According to r²SCAN+rVV10, CoNi$_{2}$In$_{3}$ (P$\bar{3}$m1) has a mean atomic volume of 15.1 A^3/atom.